Q: What does r²SCAN with spin–orbit coupling give for defect chalcopyrite CdGa2Te4?
A: The undoped carriers of each sign (900 K) is 1.5e+16 per cm³.